| formula | method | remark | E_elec(products) − E_elec(reactants) [eV] | ΔG_rxn (200 °C, each gas at 1 bar) [eV] | ΔG_rxn (300 °C, each gas at 1 bar) [eV] | ΔG_rxn (400 °C, each gas at 1 bar) [eV] |
|---|---|---|---|---|---|---|
| the reaction PtF6(g) + 3 CH3CH(CH3)OH(g) → Pt(s) + 3 CH3C(CH3)O(g) + 6 HF(g) | rev-vdW-DF2 | this method missed its lab check, putting depositions too far uphill | -6.38 | -10.33 | -11.08 | -11.83 |